We ran vdW-DF-cx on BiClF2 (space group Cm) and found that its stabilisation energy of the polar phase relative to the non-polar reference is 116.8 meV atom⁻¹ and its barrier height ΔE for switching the polarization from +P to −P is 116.8 meV atom⁻¹.

When MgRh3Al2 (space group P-3m1) is calculated with DFT-r2SCAN, the mean atomic volume is 13.6 Å^3/atom.

We ran DFT-r2SCAN on NaTl2 (space group P6/mmm) and found that its calculated band gap is 0.00 eV.

When La6YTh (space group Fm-3m) is calculated with DFT-r2SCAN, the D_calc is 6.71 g/cm3, the cohesive energy (E_coh) is 4.17 eV/atom and the DOS at the Fermi level is 1.748 per eV per atom.

When AcGaAlH (space group P3m1) (temperature: 300, bands: hse06, carriers: holes, doping: 19) is calculated with r²SCAN's bands fitted to HSE06's (with spin-orbit coupling), the Eg of the adopted band structure in HSE06 with spin-orbit interaction is 0.21 eV.

We ran DFT-r2SCAN on LiCuH3 (space group Pm-3m) and found that its D_calc is 3.28 g/cm3, its cohesive energy (E_coh) is 2.59 eV/atom and its DOS at the Fermi level is 0.10 per eV per atom.

We ran DFT-PBEsol on HfZr2Au (space group P42/mmc) and found that its 300 K nanowire resistivity for a square cross section 8 nm on a side is 59.1 μΩ·cm.

We ran DFT-r2SCAN on PdIn3 (space group P4/mmm) and found that its solar absorptance of a flat surface is 17 %, its plasmonic figure of merit −ε′/ε″ at 800 nm is 1.18, its reflectivity at 800 nm is 83 % and its light transmittance τv of a layer of thickness 10 nm under daylight illumination is 21 %.

When CaMg4Pb2Ge (space group R-3m) is calculated with DFT-r2SCAN, the D_calc is 4.83 g/cm3, the formation energy with respect to competing phases is 106 meV atom⁻¹, the cohesive energy (E_coh) is 2.58 eV/atom and the DOS at the Fermi level is 0.44 per eV per atom.

When Li3(OH)2I (space group Pmmn) is calculated with r²SCAN+D4, the D_calc is 2.61 g/cm3 and the formation energy with respect to competing phases is 21 meV atom⁻¹.

We ran a fit to the RPA's screening (on r²SCAN's bands) on YBi2O3Cl3 (space group C2/m) and found that its reciprocal screening length is 1.33 Å⁻¹.

When KAg3Se2 (space group P-3m1) is calculated with DFT-HSE06, the calculated min. direct gap is 2.76 eV.

When SnP2Se6 (space group Fdd2) is calculated with r²SCAN, of the electrons alone, at long wavelengths, the birefringence is 0.508 and the refr. index is 2.528.

We ran a constant relaxation time in r²SCAN with spin-orbit coupling on 1T-Sc2CCl2 (space group P-3m1) (temperature: 600, doping: 21) and found that its Seebeck coefficient at 600 K and an electron concentration of 10²¹ cm⁻³ in the constant relaxation time approximation is -101 μV K⁻¹ and its thermoelectric power for 10²¹ holes/cm³ at 600 K assuming a constant relaxation time is 159 μV K⁻¹.

We ran DFT-r2SCAN on NaTiO(PO4) (space group C2/c) and found that its D_calc is 3.36 g/cm3 and its cohesive energy (E_coh) is 5.72 eV/atom.

We ran linear response in PBEsol on ordered BaMg0.5Cd1.5 (space group R-3m) and found that its EPC constant λ is 1.11.

We ran DFT-r2SCAN on Pb(NO3)F (space group Imm2) and found that its net magnetic moment μ is 0.00 μB/atom.

When AlSnAsO6 (space group P312) is calculated with DFT-r2SCAN, the electron effective mass m* is 0.28 m_e.

We ran BEEF-vdW on YbGaSn (space group P63/mmc) and found that its D_calc is 7.68 g/cm3 and its DOS at the Fermi level is 0.26 per eV per atom.

When Ba2Ge3Te (space group P21/m) is calculated with r²SCAN+rVV10, the D_calc is 4.64 g/cm3, the cohesive energy (E_coh) is 3.98 eV/atom and the DOS at the Fermi level is 0.306 per eV per atom.

When BaIn2 (space group Imma) is calculated with DFT-PBEsol, the E_form is -0.55 eV/atom.

When Sn6SiO8 (space group F-43m) is calculated with an independent-particle absorption spectrum (r²SCAN+rVV10, shifted to HSE06's gap), the optical anisotropy Δn (589 nm) is 0.000, the real part of the complex refractive index at 589 nm is 2.42 and the calculated absorption onset offset E_onset − Eg is 0.57 eV.

When BaMgSi (space group P4/nmm) is calculated with DFT-r2SCAN, the D_calc is 3.71 g/cm3, the formation energy with respect to competing phases is -98 meV atom⁻¹, the cohesive energy (E_coh) is 3.28 eV/atom and the DOS at the Fermi level is 0.08 per eV per atom. When it is measured, the density is 3.81 g/cm³ (anti-PbFCl type, directly measured density).

When bismuth monotelluride (space group P-3m1) is calculated with DFT-r2SCAN, the D_calc is 7.45 g/cm3, the formation energy with respect to competing phases is 11 meV atom⁻¹ and the cohesive energy (E_coh) is 2.49 eV/atom. As measured, it has a density of 8.16 g/cm³ (tsumoite, measured specific gravity).

We ran rev-vdW-DF2 on InS (space group C2/m) and found that its E_form is -0.54 eV/atom. Experimentally, InS (Pnnm) has a formation enthalpy of -138.1 kJ/mol (298.15 K).

We ran DFT-PBEsol on HfVP (space group I4/mmm) and found that its E_form is -1.12 eV/atom.

We ran DFT-r2SCAN on Sc2B3H (space group Cmcm) and found that its D_calc is 3.47 g/cm3, its formation energy with respect to competing phases is 84 meV atom⁻¹, its cohesive energy (E_coh) is 5.61 eV/atom and its DOS at the Fermi level is 0.22 per eV per atom.

When RbAgCrO4 (space group P-3m1) is calculated with r²SCAN+rVV10, the net magnetic moment μ is 0.00 μB/atom.

We ran r²SCAN+D4 on LuHgSeI (space group Cmcm) and found that its net magnetic moment μ is 0.00 μB/atom.

We ran DFT-r2SCAN on K2Na2BeP2 (space group R-3m) (gap: own, wavelength: 589, thickness: 500) and found that its calculated absorption onset offset E_onset − Eg is 0.71 eV and its calculated Kane energy parameter of the lowest vertical band-to-band transition is 0.00 eV.

When wurtzite CdTe (space group P63mc) is calculated with DFT-r2SCAN, the optical dielectric constant is 7.31, the wavenumber of the lowest optical phonon at the Γ point is 28 cm⁻¹, the highest zone-centre phonon wavenumber with the longitudinal-optical (LO) correction is 163 cm⁻¹ and the average frequency ω_avg of the polar lattice vibrations is 136 cm⁻¹. Experiment gives CdTe (zincblende, F-43m) an electronic permittivity of 7.1 (300 K).

When monoclinic iron germanide is calculated with DFT-r2SCAN, the maximum local magnetic moment is 2.55 μ_B, the volume magnetization μ0M is 0.93 T, the absolute spin polarisation at the Fermi level is 23 % and the ferromagnetic stabilization energy relative to the lowest competing magnetic order is 29 meV per magnetic atom. Experiment gives FeGe (C2/m) an ordered moment of 1.85 μB (monoclinic (CoGe type), for Fe, 20 K, 4i site). Experiment gives FeGe (B20, P213) a saturation moment per atom of 0.5 μB (bulk, field-saturated helimagnet).